Simulation summary

Formula & Space group & Functional & Density of states at the Fermi level [per eV per atom] \\
\hline
CsCl-type LaIn & Pm-3m, cubic & r²SCAN & 0.42 \\